Calculated properties

Within r2SCAN meta-GGA, the Cd<sub>In</sub> defect (next to 6 Cu) in CoCuIn<sub>2</sub> (space group P6/mmm) (on 1 of 18 sublattice sites) is found to have an electronic density of states near the Fermi level (within about 0.4 eV) of 0.357 states/eV per atom, a spin polarization around the Fermi energy of -26.51 % and a maximum local spin moment of 1.657 μB.

AlAu<sub>3</sub>Ga<sub>2</sub>Ti<sub>3</sub>Zn<sub>3</sub> (space group P-1) was studied in DFT-LDA, where its electronic density of states near the Fermi level (within about 0.4 eV) equals 0.568 states/eV per atom.

Ga substituting for In in CoCuIn (space group Cmcm) (1 in 8) was studied in DFT (PBEsol), where its electronic density of states near the Fermi level (within about 0.4 eV) equals 0.750 states/eV per atom, its total spin moment m<sub>s</sub> of the cell equals 0.090 μB and its maximum local spin moment equals 1.262 μB.

The Sb<sub>Hf</sub> defect in HfS<sub>4</sub>V (space group P-3m1) (on 1 of 6 sublattice sites) was studied in r²SCAN+D3(BJ), where its electronic density of states near the Fermi level (within about 0.4 eV) equals 0.424 states/eV per atom, its spin polarization around the Fermi energy equals 77.58 %, its total spin moment m<sub>s</sub> of the cell equals 6.097 μB and its maximum local spin moment equals 1.309 μB.

The Cd<sub>Sc</sub> defect (site 2 of 5) in Mg<sub>3</sub>Sc<sub>12</sub>Zr (space group P4/mmm) (on 1 of 24 sublattice sites) was studied in r²SCAN+SOC, where its electronic density of states near the Fermi level (within about 0.4 eV) equals 1.476 states/eV per atom.

Ba2Mg4Sn3Sb (space group P-4m2) was studied in HSE06 hybrid DFT (remark: doubtful), where its electronic density of states near the Fermi level (within about 0.4 eV) equals 0.194 states/eV per atom.

Within r2SCAN meta-GGA, Co<sub>2</sub>FeMnNi<sub>4</sub> (space group P-4m2) is found to have an electronic density of states near the Fermi level (within about 0.4 eV) of 0.695 states/eV per atom, a spin polarization around the Fermi energy of -54.21 % and a maximum local spin moment of 3.547 μB.

GeMo<sub>5</sub>Nb<sub>6</sub> (space group C2/m) was studied in HSE06 hybrid DFT, where its electronic density of states near the Fermi level (within about 0.4 eV) equals 0.482 states/eV per atom.

The neutral Ir<sub>Ga</sub> defect in CoGa<sub>2</sub>Ir (space group Fm-3m) (32 atoms per supercell) was studied in r2SCAN meta-GGA, where its electronic density of states near the Fermi level (within about 0.4 eV) equals 0.424 states/eV per atom, its spin polarization around the Fermi energy equals 2.08 % and its maximum local spin moment equals 1.456 μB.

Within DFT (PBEsol), SnSi4C2Ge3 (space group Cm) is found to have an electronic density of states near the Fermi level (within about 0.4 eV) of 0.172 states/eV per atom.

Within DFT-LDA, the Pb<sub>Ge</sub> defect in GaGeMn (space group P4/nmm) (25% Pb doping) is found to have an electronic density of states near the Fermi level (within about 0.4 eV) of 0.744 states/eV per atom, a spin polarization around the Fermi energy of -13.70 %, a total spin moment m<sub>s</sub> of the cell of 9.101 μB and a maximum local spin moment of 2.357 μB.

Within r2SCAN meta-GGA, the neutral V<sub>Zn</sub> defect in CoMnPtZn (space group F-43m) (32 atoms per supercell) is found to have an electronic density of states near the Fermi level (within about 0.4 eV) of 0.660 states/eV per atom, a spin polarization around the Fermi energy of -40.72 %, a total spin moment m<sub>s</sub> of the cell of 41.89 μB and a maximum local spin moment of 3.865 μB.